We ran r2SCAN meta-GGA on the Cl-decorated V_O near the interface between the (001) face of monoclinic HfO2 and amorphous SiO2 (within monoclinic HfO2, 0.2 Å away from interface no. 1) (remark: one site in one model; the defect moves or rebonds away from this site; includes a wider rearrangement of the stack; its depth differs with its charge; the same calculation in HSE06 missed its lab check) and found that its defect level (+1/-1) measured from the valence band edge of monoclinic HfO2 is 3.56 eV.